With DFT-LDA, we obtain for a neutral Se vacancy in a sheet of HfSSe (36-atom cell) a work function Φ of 5.09 eV.
With r2SCAN meta-GGA, we obtain for the (010) surface of Sn2Sb2Te5 (Cm) (12.4 Å film) an electron affinity (EA) of 4.04 eV.
Calculations on VNbO4 (vanadium niobium oxide) (Imm2) with r2SCAN meta-GGA yield a computed bandgap of 0.29 eV.
With PET-OMAD-S (machine-learned potential), we obtain for As5 Sb1 Sr3 Zn6 (P31m) an incompressibility of 56 GPa.
With DFT (PBE), we obtain for ordered Hf0.5Ti0.5N (110) (P4/mmm) (4.3 Å film) (remark: doubtful: it includes the strain energy of another functional's geometry) a surface formation energy of 1.37 J/m^2.
Calculations on a neutral O vacancy defect (next to 1 Ti) in Ba2ZrTiO6 (barium zirconium titanium oxide) (Cm) (30-atom cell, from the pure elements) with MACE-MPA-0 (machine-learned potential) yield a defect formation energy of 5.03 eV.
With DFT (PBE), we obtain for a neutral Sn vacancy defect in Na2CoSnO4 (sodium cobalt tin oxide) (C2/m) (32-atom cell) an average outward movement of the atoms coordinating the defect site of 0.259 Å and a largest displacement of a host atom of 0.343 Å.
With PBE+D3(BJ), we obtain for Ta2ZnS4 (P-3m1) a cell volume per atom of 16.9 Å³/atom.